{"formula": "SnTe4V", "sg": "C2/m", "xc": "r2SCAN+rVV10", "elastic constant (C25) [GPa]": -0.7}
{"formula": "HfNa2O7Si2", "sg": "P-1", "case": "Nb at the Hf position", "xc": "r2SCAN with HSE06 band edges", "transition level above valence band (+1/0) [eV]": 4.18, "transition level below conduction band (+1/0) [eV]": 2.29, "transition level below conduction band (0/-1) [eV]": 1.00}
{"formula": "Zr4FePt", "sg": "I422", "xc": "r2SCAN", "Curie temperature [K]": 189, "mean field temperature [K]": 291, "Curie Weiss temperature [K]": 291, "magnon bandwidth [meV]": 133}
{"formula": "FeNiRh4In2", "sg": "P4/mmm", "xc": "r2SCAN", "energy above hull [meV/atom]": 27, "states at Fermi level [per eV per atom]": 0.25, "unenhanced Sommerfeld coefficient [mJ/(mol K²)]": 4.64}